* cubic La7YAl8O24 (Pm-3m, cubic): HSE06 hybrid DFT ρ_calc 6.46 g/cm³, energy relative to competing phases 23 meV atom⁻¹